HSE06 with spin-orbit coupling run on orthorhombic BaMgSi in No. 62 finished: difference between the direct and fundamental band gaps (HSE06+SOC) = 0.00 eV, spin–orbit lowering of the HSE06 gap Eg = 0.01 eV
HSE06 with spin-orbit coupling run on cubic NaLiAgSb in No. 216 finished: difference between the direct and fundamental band gaps (HSE06+SOC) = 0.00 eV, spin–orbit lowering of the HSE06 gap Eg = 0.20 eV
HSE06 with spin-orbit coupling run on orthorhombic CsNa2Bi in No. 59 finished: difference between the direct and fundamental band gaps (HSE06+SOC) = 0.00 eV, spin–orbit lowering of the HSE06 gap Eg = 0.39 eV
HSE06 with spin-orbit coupling run on tetragonal Ba2ZnN2 in No. 139 finished: difference between the direct and fundamental band gaps (HSE06+SOC) = 0.11 eV, spin–orbit lowering of the HSE06 gap Eg = 0.07 eV
HSE06 with spin-orbit coupling run on orthorhombic LuSBr in No. 59 finished: difference between the direct and fundamental band gaps (HSE06+SOC) = 0.00 eV, spin–orbit lowering of the HSE06 gap Eg = 0.10 eV
HSE06 with spin-orbit coupling run on LaBiOS2 in P4/nmm finished: difference between the direct and fundamental band gaps (HSE06+SOC) = 0.00 eV, spin–orbit lowering of the HSE06 gap Eg = 0.58 eV
HSE06 with spin-orbit coupling run on rhombohedral PbCdS2 in No. 166 finished: difference between the direct and fundamental band gaps (HSE06+SOC) = 0.17 eV, spin–orbit lowering of the HSE06 gap Eg = 0.15 eV
HSE06 with spin-orbit coupling run on rhombohedral Ra2AcSbO6 in No. 148 finished: difference between the direct and fundamental band gaps (HSE06+SOC) = 0.38 eV, spin–orbit lowering of the HSE06 gap Eg = 0.23 eV
HSE06 with spin-orbit coupling run on tetragonal PbAl2Te4 in No. 97 finished: difference between the direct and fundamental band gaps (HSE06+SOC) = 0.09 eV, spin–orbit lowering of the HSE06 gap Eg = 0.82 eV
HSE06 with spin-orbit coupling run on orthorhombic BeScAlS4 in No. 62 finished: difference between the direct and fundamental band gaps (HSE06+SOC) = 0.00 eV, spin–orbit lowering of the HSE06 gap Eg = 0.00 eV
HSE06 with spin-orbit coupling run on tetragonal Cs4AuSbCl10 in No. 123 finished: difference between the direct and fundamental band gaps (HSE06+SOC) = 0.00 eV, spin–orbit lowering of the HSE06 gap Eg = -0.04 eV
HSE06 with spin-orbit coupling run on tetragonal NaBiS2 in No. 141 finished: difference between the direct and fundamental band gaps (HSE06+SOC) = 0.00 eV, spin–orbit lowering of the HSE06 gap Eg = 0.96 eV
HSE06 with spin-orbit coupling run on demicheleite-(Br) (BiSBr) in Pnma finished: difference between the direct and fundamental band gaps (HSE06+SOC) = 0.05 eV, spin–orbit lowering of the HSE06 gap Eg = 0.62 eV
HSE06 with spin-orbit coupling run on NaLuTe2 in R-3m finished: difference between the direct and fundamental band gaps (HSE06+SOC) = 1.26 eV, spin–orbit lowering of the HSE06 gap Eg = 0.35 eV
HSE06 with spin-orbit coupling run on monoclinic Na2LuBiS4 in No. 10 finished: difference between the direct and fundamental band gaps (HSE06+SOC) = 0.11 eV, spin–orbit lowering of the HSE06 gap Eg = 0.53 eV
HSE06 with spin-orbit coupling run on rhombohedral Pb2Bi4Sb2Te11 in No. 160 finished: difference between the direct and fundamental band gaps (HSE06+SOC) = 0.00 eV, spin–orbit lowering of the HSE06 gap Eg = 0.70 eV
HSE06 with spin-orbit coupling run on BaCuSb in P63/mmc finished: difference between the direct and fundamental band gaps (HSE06+SOC) = 0.44 eV, spin–orbit lowering of the HSE06 gap Eg = 0.18 eV
HSE06 with spin-orbit coupling run on TlLuMg3S5 in P21/m finished: difference between the direct and fundamental band gaps (HSE06+SOC) = 0.00 eV, spin–orbit lowering of the HSE06 gap Eg = 0.14 eV